Simulation summary

Calculations on the reaction [C6H13S]* + HfCp(NMe2)3 → NMe2* + [C6H13S]Hf(C5H5)(NMe2)2 (HfCp(NMe2)3 = (cyclopentadienyl)tris(dimethylamido)hafnium) at a full inhibitor layer of hexanethiol (bound by HexSH + OH* → C6H13S* + H2O; 4.2 per nm²), less one molecule per cell, on amorphous HfO$_{2}$ surface with an OH density of 6.7 nm⁻² (in-plane cell area 1.19 nm², pressure of the gas 10 Pa) with transition-state theory on optB88-vdW//r²SCAN+rVV10 (remark: not checked against measurements; from a constrained structure, not a true saddle; one patch of a glass that a learned potential made; with estimated vibrations) yield a log₁₀ of the net reaction rate per surface site (s⁻¹) at 150 °C, side reactions ignored of -13.8, a log₁₀ of the net reaction rate per surface site (s⁻¹) at 250 °C, side reactions ignored of -12.5 and a log₁₀ of the net reaction rate per surface site (s⁻¹) at 350 °C, side reactions ignored of -11.6.

Calculations on polar Pca2₁ ZrO$_{2}$ containing In on 6.25% of cation sites together with compensating O-site vacancies on 1.56% of O sites (zero stress, one Zr$_{30}$In$_{2}$O$_{63}$ special quasirandom structure (SQS)) with DFT-LDA (remark: not checked against measurements) yield a bulk modulus (Voigt–Reuss–Hill average) of 222 GPa and a shear modulus (Voigt–Reuss–Hill average) of 101 GPa.

Calculations on polar Pca2₁ ZrO$_{2}$ containing Sc on 6.25% of cation sites together with compensating O-site vacancies on 1.56% of O sites ((001) film, equibiaxial strain -1%, one SQS realization (Zr$_{30}$Sc$_{2}$O$_{63}$), lowest unconstrained path found for polarization switching in 32 f.u.) with HSE06 on r²SCAN+rVV10 geometries (remark: not checked against measurements; the path passes a structure below both polar states) yield a polarization reversal barrier of 30.9 meV per formula unit.

Calculations on the reaction O-H* + Hf(MeCp)2Me2 → O-Hf(MeCp)2Me* + CH4 (Hf(MeCp)2Me2 = dimethylbis(methylcyclopentadienyl)hafnium) on hydroxylated monoclinic ZrO2(-111), with 4.5 bridging OH per nm² (1.33 nm² cell, gas at 10 Pa) with transition-state theory on ωB97M-V//r²SCAN+rVV10 (remark: r2SCAN+rVV10 missed its lab check on sticking probabilities; a lower path may exist) yield an Arrhenius parameter E$_{a}$ for the rate constant from the adsorbed state at 250 °C of 0.61 eV, a log10[k(250 °C)/s⁻¹] for the adsorbed precursor state reacting of 5.7, a decadic logarithm of the reverse reaction rate constant, k in s⁻¹, at 250 °C of -9.5 and a log10 of the fraction of impinging molecules that react at 250 °C of -1.3.

Calculations on an O atom (bonded to 2 In, 1 Ga and 1 Zn; 3.05 Å from the defect) at an O vacancy holding two H (charge +2; as one H on metal and a hydroxyl; the missing O was bonded to 1 In, 1 Ga and 2 Zn; nearest metals In at 2.0 Å, Zn at 2.2 Å, Zn at 2.4 Å, Ga at 2.6 Å and Zn at 3.5 Å) in In-Ga-Zn oxide (amorphous, 1:1:2 metal atomic ratio) with r2SCAN meta-GGA (remark: such values missed their lab check; a learned potential made the glass; includes a lasting rearrangement of the glass) yield a C_Q(¹⁷O) of -3.89 MHz and an EFG tensor asymmetry of 0.44.

Calculations on gaseous InCl2(SMe)⁻ (doublet, anion of: dichloro(methanethiolato)indium) with ωB97X-D3(BJ) yield a zero-point energy of 1.110 eV, a lowest harmonic wavenumber ν̃_min of 38 cm⁻¹ and a highest vibrational frequency in the harmonic approximation of 3151 cm⁻¹.

With rev-vdW-DF2, we obtain for atomic C on I-precovered Ru(0001) (5.9 I/nm²) (A = 1.02 nm²) a q$_{Bader}$(ads) of -0.59 e, a ΔΦ$_{ads}$ of 0.16 eV and a wavenumber of the stiffest harmonic adsorbate mode of 625 cm⁻¹.

Calculations on the gas-phase reaction Mg(dmae)2 → Mg(dmae) + dmae (dmae: 2-dimethylaminoethoxo) with CCSD(T)//PBE0-D3(BJ) (remark: not checked against measurements) yield a BDE at 298 K of 504.2 kJ/mol.

With DFT (PBEsol), we obtain for magnesium diffusing interstitially in diamond-cubic Ge in #227 (path: the lowest for long-range travel, charge +2) (remark: the same calculation in r2SCAN missed its lab check) a pressure derivative of the migration barrier, dE_m/dP of 5.1 Å³, a biaxial strain sensitivity of the activation energy for migration, (001) plane, tension positive of -25 meV/%, a smallest signed change in migration barrier per unit tensile strain over all orientations, uniaxial stress along [110] of -29 meV/% and a max. dE_m/dε over orientations (uniaxial stress ∥ [110], tensile ε > 0) of 4 meV/%.

Calculations on the CH$_{3}$NC(CH$_{3}$)O adsorbate on Ni(111) with rev-vdW-DF2 yield a q$_{Bader}$(ads) of -0.48 e, an adsorbate-induced work function change, one adsorbate per 0.85 nm² of -1.05 eV and a wavenumber of the stiffest harmonic adsorbate mode of 3066 cm⁻¹.

With r2SCAN meta-GGA, we obtain for Heusler Ni$_{2}$VAl (remark: not checked against measurements; the lattice has imaginary phonons at 295 K in one or more functionals) a total Fermi surface area, summed over both spins of 27.5 Å⁻², a mean Fermi velocity v$_{F}$ of 2.87 ×10⁵ m/s and a density of states at the Fermi level of 0.740 states/(eV atom).

Calculations on the elementary step CH$_{3}$CH$_{2}$CH$_{2}$* + * → CH$_{3}$CHCH$_{2}$* + H* on tetragonal MoSi$_{2}$(112) with Si termination with RPBE//rev-vdW-DF2 (remark: the barrier may be too low, as DFT didn't follow the whole path) yield an energy barrier for the surface reaction from the adsorbed initial state of 1.89 eV.

With LAK on r²SCAN geometries, we obtain for an O atom (bonded to 2 In and 1 Zn; to 3 In and 1 Zn without the defect; 3.81 Å from the defect) at interstitial H (charge +1; as a hydroxyl; nearest metals In at 2.5 Å, In at 2.6 Å, In at 2.7 Å, Zn at 2.9 Å and Ga at 3.2 Å) in underdense amorphous InGaZnO$_{4}$ of density 4.75 g/cm³ (remark: such values missed their lab check; a learned potential made the glass) a C_Q(¹⁷O) of 4.05 MHz.

Calculations on the etch step (*O)SiF3 + HCl(g) → *OH + SiClF3(g) (HCl breaking the last Si-O back bond; once the site has reacted with 2 HF) on fluorine-covered α-cristobalite SiO$_{2}$(101) at 4.9 F atoms/nm² (in-plane cell area of 1.63 nm²) with r²SCAN+rVV10 (remark: charges from the smooth valence density) yield a Bader charge on the reacting Si in the TS of 3.23 e, a Bader charge on the reacting O in the TS of -1.57 e, a Bader charge on the reacting Cl in the TS of -0.75 e and a Bader charge on the reacting H in the TS of 0.69 e.

Calculations on CCHCHCHC adsorbed on Si/Ti-terminated C54-TiSi2(131) (axes a < b < c) with rev-vdW-DF2 (remark: this method missed its lab check) yield a formation energy referenced to gas-phase CH$_{4}$ and H$_{2}$ of 4.95 eV.

Calculations on HfSb in #198 (r2SCAN-relaxed structure) with HSE06 + Boltzmann transport with a constant mean free path (remark: not checked against measurements) yield a Δρ$_{⊥}$/ρ$_{0}$ (orbital, averaged over three axes, Bλ = 100 T·nm) of 0.79 %, a Δρ$_{⊥}$/ρ$_{0}$ (orbital, averaged over three axes, Bλ = 1000 T·nm) of 26 %, an ordinary (orbital) longitudinal magnetoresistance averaged over three axes at a field–mean-free-path product of 100 T nm of 0.21 % and an ordinary (orbital) longitudinal magnetoresistance averaged over three axes at a field–mean-free-path product of 1000 T nm of 5.3 %.

With r2SCAN meta-GGA, we obtain for Y-doped zinc-blende AlN (33.3% of cations replaced) (zero stress, one Al$_{32}$Y$_{16}$N$_{48}$ special quasirandom structure (SQS)) (remark: not checked against measurements) an E − E$_{wz}$ of 98.7 meV per formula unit.

Calculations on the reaction CH3CH(CH3)NCCH* → CH3C(CH3)NCCH* + H* on Co/Si-terminated CoSi(100) with harmonic transition-state theory on rev-vdW-DF2 (remark: this method missed its lab check on barriers) yield a log10 of the forward rate coefficient in s⁻¹ at 200 °C of 3.3, a log10 of the forward rate coefficient in s⁻¹ at 300 °C of 4.9, a log10 of the forward rate coefficient in s⁻¹ at 400 °C of 6.1 and a log10 of the reverse reaction rate per site in s⁻¹ at unit coverages and 300 °C of 9.4.

With RPBE//rev-vdW-DF2, we obtain for the CCHCHCHCHC adsorbate on Rh(111) (remark: the same calculation in rev-vdW-DF2 missed its lab check) a formation energy referenced to gas-phase CH$_{4}$ and H$_{2}$ of 7.67 eV.

With rev-vdW-DF2//r²SCAN+rVV10, we obtain for an inhibitor layer of benzoic acid (bound by PhCOOH + NH2* → C7H5O2* + NH3) on amorphous Si$_{3}$N$_{4}$ surface with 4.3 NH$_{2}$ nm⁻² and 4.3 NH nm⁻² (supercell area of 1.16 nm²) (remark: r2SCAN+rVV10 missed its lab check on layers' densities and losses; one patch of a glass that a learned potential made; the slab has a lower form) a saturation coverage, until sites run out or further molecules gain over 0.6 eV less than the first of 4.3 molecules per nm².

With r²SCAN+rVV10, we obtain for an isolated slab of 8 cation layers cleaved from bulk α-Ga$_{2}$O$_{3}$ (corundum, R-3c) along the (01-12) plane (3 adsorbed H$_{2}$O per face per 27 Å² surface unit cell, indices based on a 5.0 × 5.0 × 13.4 Å unit cell) (remark: not checked against measurements) a tensile surface stress along the 4.99 Å in-plane lattice vector (compression negative) of -0.54 N/m, a transverse surface stress (90° to the 4.99 Å cell axis, tensile > 0) of -0.14 N/m and a magnitude of the shear component of the surface stress along the 4.99 Å axis of 0.05 N/m.

Calculations on clean amorphous Al$_{2}$O$_{3}$ with adsorbed NH$_{3}$ (not dissociated, surface concentration 0.90E14 cm-2) with r²SCAN+rVV10 (remark: one small patch, and a learned potential made the glass) yield a shortest N-Al bond length between adsorbate and surface of 2.00 Å and a largest Δr(N–H) upon adsorption of 0.005 Å.

With B2GP-PLYP-D3(BJ)//ωB97X-D3(BJ), we obtain for H⁺ fragment ion production via e⁻ + SiH(OH)$_{2}$ → Si(OH)$_{2}$ + H⁺ + 2e⁻ in the gas phase (remark: not checked against measurements) a thermodynamic threshold (T = 0 K) of 15.29 eV.

With r²SCAN+rVV10, we obtain for single Zn atom on free-standing monolayer 1H-MoS$_{2}$ with one S of the top layer substituted by O (initial adsorption site, atom arriving from below) a q$_{Bader}$(Zn) of 0.10 e, a Hirshfeld atomic spin moment, Zn of 0.00 Bohr magnetons, a total spin moment of the cell of 0 Bohr magnetons and a nearest-neighbor Zn–S distance of 3.20 Å.

With DFT (PBEsol), we obtain for an isolated Ir adatom on Ir(111) with 0.25 ML of Pb substituted into the surface layer (remark: not checked against measurements; the adatom is metastable, as it's lower once it enters or rearranges the surface; it may sink or react before it hops; the added element's arrangement is assumed) an activation barrier for atomic exchange between the adatom and the surface layer of 0.686 eV.

With LAK, we obtain for interstitial H in a stack of a-SiO$_{2}$ between Mo(110) electrodes, O-enriched by 1.8 per nm² (3.8 Å deep in the electrode from interface 1, areal density 8.9×10¹³ cm⁻²) (remark: one site in one model; includes a wider rearrangement of the stack; only its sign was checked against measurements) a change in electron barrier height, ΔΦ$_{B}$,n (positive = higher EWF) of -0.03 eV.

Calculations on the V$_{O}$-Al$_{Sn}$ complex in tetragonal rutile SnO$_{2}$ (charge +2, spin 1/2, about Cs symmetry, nucleus: Al with 5 O at 1.79 to 2.03 Å, part of the defect, 2.03 Å from the atom with the most spin) with DD-PBE0 on HSE06 geometries (remark: the isotropic part lacks core polarization) yield an a$_{iso}$(²⁷Al) of -16.1 MHz and a b(²⁷Al) = (A$_{∥}$ − A$_{iso}$)/2 of 0.99 MHz.

Calculations on the reaction Al(Cp)* → Al* + (Cp)* on Al-terminated θ-CuAl2(001) precovered with 10.9 Al per nm² (1.46 nm² cell) with rev-vdW-DF2 (remark: this method missed its lab check on clean surfaces' barriers; it binds differently on the clean surface; the clean surface's value is doubtful) yield a difference in gas-referenced transition-state energy between the covered and clean surfaces (covered − clean) of -0.43 eV.

With r2SCAN meta-GGA, we obtain for C migration by the interstitial mechanism in Ni2Al3 in P-3m1 (at the highest saddle for diffusion in three dimensions, C next to 2 Ni and 3 Al) a shortest C-Ni interatomic distance of 1.77 Å, a shortest C-Al interatomic distance of 1.94 Å, a d(C–nearest ideal Ni site) of 1.32 Å and a C jump distance of 1.22 Å.

Calculations on the gas-phase dissociative electron attachment e⁻ + SnMeCl3 → SnMeCl2 + Cl⁻ with r²SCAN-D4//ωB97X-D3(BJ) (remark: not checked against measurements) yield a thermodynamic threshold (T = 0 K) of 0.13 eV.

Calculations on one HF molecule in phosphosilicate glass with one P to eight Si (modelled as Si32P4O74) (at one cell's bottleneck, in a ring of 8 Si, 1 P and 9 O atoms, centred 2.24 Å from the nearest atom of the undisturbed glass, closest contact H to O 1.51 Å) with rev-vdW-DF2 on r²SCAN+rVV10 geometries (remark: not checked against measurements; the glass is a bond-switching model) yield an activation energy for permeation, from the gas phase to the top of the easiest path through the glass of 0.17 eV and a diffusion activation energy E$_{D}$ (maximum along the most favourable pathway through the glass, measured from the most stable site) of 0.84 eV.

With rev-vdW-DF2//r²SCAN+rVV10, we obtain for the reaction Y(OCH3)3* → Y vacancy + Y(OCH3)3(g) at a top Y atom (originally bonded to 8 F) on YF$_{3}$ (010) (cell area 1.66 nm²) (remark: not checked against measurements; a state may be metastable) an E$_{des}$ of the etch product of 5.41 eV.